Within r²SCAN, Y2Rh2In (C2/c) is found to have an imaginary dielectric function ε$_{2}$ (interband only) at 3 eV of 13 and an imaginary dielectric function ε$_{2}$ (interband only) at 5 eV of 6.5. Within r²SCAN, Sc$_{4}$B$_{3}$C$_{4}$ (Cmmm, No. 65) is found to have an imaginary dielectric function ε$_{2}$ (interband only) at 3 eV of 9.1 and an imaginary dielectric function ε$_{2}$ (interband only) at 5 eV of 6.5. Zr2Se3 (P-31c) was studied in r²SCAN, where its imaginary dielectric function ε$_{2}$ (interband only) at 0.5 eV equals 15, its imaginary dielectric function ε$_{2}$ (interband only) at 0.75 eV equals 19, its imaginary dielectric function ε$_{2}$ (interband only) at 1 eV equals 20, its imaginary dielectric function ε$_{2}$ (interband only) at 1.25 eV equals 18, its imaginary dielectric function ε$_{2}$ (interband only) at 1.5 eV equals 9.6 and its imaginary dielectric function ε$_{2}$ (interband only) at 2 eV equals 4.8. Ti$_{3}$Ni$_{2}$Al$_{3}$ (P-62m, No. 189) was studied in r²SCAN, where its imaginary dielectric function ε$_{2}$ (interband only) at 3 eV equals 12 and its imaginary dielectric function ε$_{2}$ (interband only) at 5 eV equals 9.3.